Simulation summary

Compound, Symmetry, System, Functional, Remark, Result
cubic SiC, "F-43m, cubic", "uniaxial tension along [100] superimposed on a constant hydrostatic tensile stress of 2 GPa, other stress components relaxed, stress and strain relative to the hydrostatic state", r2SCAN, -, ΔH at tensile strain ε = 1% 1.1 meV per atom; ΔH at tensile strain ε = 2.5% 7.1 meV per atom; ΔH at tensile strain ε = 5% 28.8 meV per atom; ΔH at tensile strain ε = 7.5% 65.4 meV per atom; ΔH at tensile strain ε = 10% 116.7 meV per atom; ΔH at tensile strain ε = 12.5% 182.6 meV per atom
cubic Al3Sc, "Pm-3m, cubic", "L1_2, 4 GPa constant pressure, tensile load along [111], other stress components relaxed, stress and strain referenced to the state under pressure", r2SCAN, -, ΔH at tensile strain ε = 1% 1.1 meV per atom; ΔH at tensile strain ε = 2.5% 6.8 meV per atom; ΔH at tensile strain ε = 5% 25.6 meV per atom; ΔH at tensile strain ε = 7.5% 53.8 meV per atom; ΔH at tensile strain ε = 10% 89.6 meV per atom; ΔH at tensile strain ε = 12.5% 131.7 meV per atom
hexagonal Co, "P63/mmc, hexagonal", "uniaxial tension along [0001] superimposed on a constant hydrostatic tensile stress of 2 GPa, other stress components relaxed, stress and strain relative to the hydrostatic state", PBEsol, past the first instability in PBEsol, ΔH at tensile strain ε = 27.5% 498.5 meV per atom; ΔH at tensile strain ε = 30% 557.6 meV per atom; ΔH at tensile strain ε = 32.5% 615.8 meV per atom
cubic BAs, "F-43m, cubic", "[11-2] shear on (111) at fixed hydrostatic p = 8 GPa, other σij relaxed, σ and ε taken with respect to the unsheared state at p", r2SCAN, -, enthalpy of deformation (42% strain in shear) 537.0 meV per atom; enthalpy of deformation (45.5% strain in shear) 598.9 meV per atom; enthalpy of deformation (49% strain in shear) 660.4 meV per atom; enthalpy of deformation (52.5% strain in shear) 721.3 meV per atom; enthalpy of deformation (56% strain in shear) 781.0 meV per atom
NiAl, Pm-3m, "under a constant hydrostatic tension of 2 GPa, in shear on (110) along [001], other stresses relaxed, stress and strain counted from the hydrostatic state", r2SCAN, past the first instability in r2SCAN, enthalpy of deformation (21% strain in shear) 173.8 meV per atom; enthalpy of deformation (24.5% strain in shear) 220.4 meV per atom; enthalpy of deformation (28% strain in shear) 266.7 meV per atom; enthalpy of deformation (31.5% strain in shear) 312.1 meV per atom